ZnSn2N (C2/m, #12) by DFT (r2SCAN) => theoretical band gap 0.00 eV